1. Sn2S2SeTe (#156): r2SCAN+rVV10+SOC volume 26.1 Å³/atom
2. BeZn4SeTe4 (#44): PBEsol shear modulus (Hill average) 27.18 GPa, Young's modulus (Hill average) 69.79 GPa, Poisson's ratio (Hill average) 0.284, longitudinal speed of sound in a polycrystal 4.009 km/s, transverse speed of sound in a polycrystal 2.203 km/s
3. Al2S3 (aluminium sulfide) (#44): HSE06 calculated band gap 3.05 eV [experimental value: Al2S3 (wurtzite): band gap 4.1 eV (298 K)]
4. ZnNi2Sb (#225): optB88-vdW bulk modulus 124 GPa
5. BaRuZnGe2 (#119): PBEsol elastic constant C33 61.59 GPa, elastic constant C44 43.65 GPa, Drude plasma energy (mean over directions) 3.687 eV, Drude plasma energy (in the basal plane) 4.252 eV, Drude plasma energy (along c) 2.148 eV, resistivity times mean free path, ρλ (mean over directions) 16.45 10⁻¹⁶ Ω m²
6. SrPtP2 (#10): PET-OMAD-S (machine-learned potential) formation energy -0.94 eV/atom
7. Cu5SnSi (#123): LDA density of states within about 0.2 eV of the Fermi level 0.267 states/eV per atom
8. InAl4PAs4 (#8): HSE06 lattice constant a 13.41 Å, lattice constant b 4.044 Å, lattice constant c 9.921 Å, density 3.927 g/cm³, mean distance to the nearest neighbour 2.443 Å, β of the conventional cell 119.6 °
9. TaRhPtMn (#119): PBEsol formation energy -0.51 eV/atom
10. In3AlP2 (#72): PBEsol volume 22.9 Å³/atom
11. CaYC4 (#65): r2SCAN+D3(BJ) density of states within about 0.2 eV of the Fermi level 0.146 states/eV per atom
12. Al3TaO7 (#20): PBEsol formation energy -2.64 eV/atom